Simulation summary

Calculations on BaPt2Si (space group Pmmn, no. 59) (constrained to the BaCo2Si lattice) with r²SCAN yield a density of states within about 0.2 eV of the Fermi level of 0.351 states/eV per atom.

Calculations on VAg5 (space group P2/m, no. 10) (at 3 gigapascals) with r²SCAN yield a magnetic moment of 0.00 μB/atom.